{"formula": "decomposition step of surface-bound cyclic C(CH2CH3)CHCH(O)CHCHCH to cyclic C(CHCH3)CHCH(O)CHCHCH plus adsorbed H on Mo(111)", "xc": "r²SCAN+rVV10//rev-vdW-DF2", "remark": "not checked against measurements", "reaction energy relative to isolated adsorbed species, without coadsorbate interactions [eV]": -0.46}
{"formula": "CHCCHCHCCHC* fragmentation step giving CCHCHCCHC* + CH* on an Ru(10-11) slab", "xc": "RPBE//rev-vdW-DF2", "remark": "not checked against measurements", "reaction energy relative to isolated adsorbed species, without coadsorbate interactions [eV]": -1.29}